Computed values

r2SCAN+U+rVV10 predicts that MoCl5 (molybdenum pentachloride) in P-1 has a valence band edge splitting ΔEv between spin channels of 0.83 eV and a conduction band edge splitting ΔEc between spin channels of 0.83 eV.